Experimentally, WSi2 (I4/mmm) has a work function of 4.62 eV. vdW-DF-C09 predicts that the (110) tetragonal tungsten disilicide surface (11.4 Å thick layer) has a work function Φ of 4.3 eV.